Simulation summary

crystal & symmetry & case & method & remark & combined contribution of all calcium atoms to the net spin magnetisation [electrons] & combined contribution of all hafnium atoms to the net spin magnetisation [electrons] & combined contribution of all oxygen atoms to the net spin magnetisation [electrons] & combined contribution of all sulfur atoms to the net spin magnetisation [electrons] \\
\hline
monoclinic hafnia & P2$_1$/c & sulfur–calcium defect pair (S$_{O}$–Ca$_{Hf}$), net charge +1, electron spin 1/2, host O site with 3 bonds to Hf averaging 2.08 Å, symmetry close to C1 & DD-PBE0 on HSE06 geometries & this charge is never the stable one & 0.02 & 0.01 & 0.49 & 0.47 \\